Simulation summary

a-InGaZnO (In:Ga:Zn = 1:3:2), O atom (neighbours Ga at 1.84 Å (which has 4 O), Ga at 1.88 Å (4 O), Ga at 1.98 Å (5 O), In at 2.53 Å (6 O); 2.4 Å from the defect) at an O vacancy (charge +2; the missing O was bonded to 1 In, 2 Ga and 1 Zn; nearest metals In at 2.1 Å, Zn at 2.3 Å, Ga at 2.4 Å, Ga at 2.4 Å and In at 2.8 Å), convolved with a 1 eV broadening function, energies calibrated on the observed peak of ZnO
functional: r2SCAN with a full core hole
remark: such values missed their lab check; a learned potential made the glass
O K-edge XANES onset energy at σ = 0.25 Mb: 533.18 eV
center of gravity of the O K-edge absorption from 528 to 548 eV: 539.01 eV
oxygen K-edge absorption peak energy (1st of 3 peaks): 535.1 eV
O K-edge absorption peak energy (2nd of 3 peaks): 538.1 eV
O K-edge XANES peak position (peak 3 of 3): 542.7 eV

low-density amorphous structure of InGaZnO₄ at 5.53 grams per cubic centimetre, O atom (neighbours Ga at 1.84 Å (which has 4 O), Zn at 1.89 Å (4 O), Zn at 1.95 Å (4 O)), sample 8, generated by quenching, no defect introduced, smeared by 1 eV, energy axis anchored to the peak position measured for ZnO
functional: r2SCAN with a full core hole
remark: such values missed their lab check; a learned potential made the glass
O K-edge XANES onset energy at σ = 0.25 Mb: 532.24 eV
center of gravity of the O K-edge absorption from 528 to 548 eV: 538.46 eV
oxygen K-edge absorption peak energy (1st of 2 peaks): 535.5 eV
O K-edge absorption peak energy (2nd of 2 peaks): 543.4 eV

non-crystalline In-Ga oxide of metal composition In:Ga = 1:2, O atom (neighbours Ga at 1.84 Å (which has 4 O), Ga at 1.87 Å (4 O), Ga at 1.88 Å (4 O)), sample 1, generated by quenching, no defect introduced, smeared by 1 eV, energy axis anchored to the peak position measured for ZnO
functional: r2SCAN with a full core hole
remark: such values missed their lab check; a learned potential made the glass
O K-edge XANES onset energy at σ = 0.25 Mb: 533.23 eV
center of gravity of the O K-edge absorption from 528 to 548 eV: 539.08 eV
oxygen K-edge absorption peak energy (1st of 3 peaks): 535.0 eV
O K-edge absorption peak energy (2nd of 3 peaks): 537.3 eV
O K-edge XANES peak position (peak 3 of 3): 544.2 eV

amorphous Ga-Zn oxide (Ga:Zn = 1:1), O atom (neighbours Ga at 1.84 Å (which has 4 O), Ga at 1.86 Å (4 O), Zn at 1.95 Å (4 O)), defect-free, quenched sample 6, 1 eV broadening, energy scale calibrated to ZnO's measured peak
functional: r2SCAN with half a core hole
remark: such values missed their lab check; a learned potential made the glass
O K-edge XANES onset energy at σ = 0.25 Mb: 532.97 eV
center of gravity of the O K-edge absorption from 528 to 548 eV: 539.14 eV
O K-edge absorption peak energy (single peak): 537.5 eV

amorphous In-Ga-Zn oxide (In:Ga:Zn = 1:4:1), O atom (neighbours Ga at 1.97 Å (which has 5 O), Ga at 1.99 Å (6 O), In at 2.16 Å (6 O), In at 2.17 Å (6 O)), defect-free, quenched sample 4, 1 eV broadening, energy scale calibrated to ZnO's measured peak
functional: r2SCAN with a full core hole
remark: such values missed their lab check; a learned potential made the glass
O K-edge XANES onset energy at σ = 0.25 Mb: 532.19 eV
center of gravity of the O K-edge absorption from 528 to 548 eV: 539.11 eV
oxygen K-edge absorption peak energy (1st of 3 peaks): 533.4 eV
O K-edge absorption peak energy (2nd of 3 peaks): 541.6 eV
O K-edge XANES peak position (peak 3 of 3): 545.8 eV

non-crystalline In-Ga oxide of metal composition In:Ga = 1:5, O atom (neighbours Ga at 1.88 Å (which has 5 O), Ga at 1.88 Å (5 O), Ga at 1.97 Å (5 O)), sample 4, generated by quenching, no defect introduced, smeared by 1 eV, energy axis anchored to the peak position measured for ZnO
functional: LAK with a full core hole on r2SCAN geometries
remark: such values missed their lab check; a learned potential made the glass
O K-edge XANES onset energy at σ = 0.25 Mb: 532.44 eV
center of gravity of the O K-edge absorption from 528 to 548 eV: 538.99 eV
oxygen K-edge absorption peak energy (1st of 2 peaks): 535.0 eV
O K-edge absorption peak energy (2nd of 2 peaks): 539.9 eV

a-InGaZnO (In:Ga:Zn = 3:1:2), random O atom, defect-free
functional: r2SCAN with a full core hole
remark: such values missed their lab check; a learned potential made the glass
onset energy of oxygen K-shell absorption (0.25 Mb crossing, 1 eV spectral broadening, calibrated with the measured ZnO peak, average of the 5 atoms with bonds to 2 In and 1 Zn): 531.27 eV
onset energy of oxygen K-shell absorption (0.25 Mb crossing, 1 eV spectral broadening, calibrated with the measured ZnO peak, average of the 4 atoms with bonds to 2 In and 2 Zn): 531.60 eV
photon energy at which the O K-edge absorption cross-section rises to 0.25 Mb (mean of the 5 sites where the absorber is bonded to 3 In, 1 eV broadening, calibrated on the experimental ZnO peak): 531.33 eV
onset energy of oxygen K-shell absorption (0.25 Mb crossing, 1 eV spectral broadening, calibrated with the measured ZnO peak, average of the 3 atoms with bonds to 3 In and 1 Ga): 531.60 eV
onset energy of oxygen K-shell absorption (0.25 Mb crossing, 1 eV spectral broadening, calibrated with the measured ZnO peak, average of the 11 atoms with bonds to 3 In and 1 Zn): 531.74 eV
arithmetic mean of the oxygen K-edge onsets of the 7 sites with bonds to 1 indium, 1 gallium and 1 zinc atoms (defined at 0.25 Mb, 1 eV spectral broadening, energy axis calibrated with the measured ZnO peak): 531.97 eV

non-crystalline Ga-Zn oxide of metal composition Ga:Zn = 2:1, O atom (of those within 4 Å) whose 1s level changes most at an O vacancy (charge +2)
functional: LAK with a full core hole on r2SCAN geometries
remark: such values missed their lab check; a learned potential made the glass; some sites include a lasting rearrangement of the glass
mean O K-edge absorption onset over 34 sites (cross-section threshold 0.25 Mb, 1 eV broadening, calibrated to the measured ZnO peak): 532.47 eV
min E_onset of the O K edge (34 sites, σ_abs = 0.25 Mb, broadening 1 eV, aligned to exp. ZnO peak): 531.45 eV
highest O K-edge XAS onset energy among 34 sites (at a cross section of 0.25 Mb, broadened by 1 eV, aligned to the experimental ZnO peak): 533.12 eV
1σ spread in the O K-edge onset energy across 34 sites: 0.38 eV
onset energy of oxygen K-shell absorption (0.25 Mb crossing, 1 eV spectral broadening, calibrated with the measured ZnO peak, average of the 14 atoms with bonds to 2 Ga and 1 Zn): 532.46 eV
onset energy of oxygen K-shell absorption (0.25 Mb crossing, 1 eV spectral broadening, calibrated with the measured ZnO peak, average of the 3 atoms with bonds to 2 Ga and 2 Zn): 532.82 eV